formula, symmetry, theory, remark, Vox vs. Li [V], reduction limit V_red (vs. Li) [V], width of the electrochemical stability window vs. Li [V]
Li6TaNbO8, P2, r2SCAN, the crystal is unstable, 3.44, 1.07, 2.38